CrCoSb₄ (P2/m, No. 10) was studied in GGA-PBEsol, where its average of the 6 shortest interatomic distances from the Cr site equals 2.642 Å.
Within GGA-PBE, Zr₃Ti₃CrN₇ (Cm, No. 8) is found to have an average of the 6 shortest interatomic distances from the Cr site of 2.177 Å.
Within GGA-PBE, Hf₂TiCrN₄ (P2/m, No. 10) is found to have an average of the 6 shortest interatomic distances from the Cr site of 2.159 Å.
Within GGA-PBEsol, Hf₃Ti₂CrN₆ (Pm, No. 6) is found to have an average of the 6 shortest interatomic distances from the Cr site of 2.125 Å.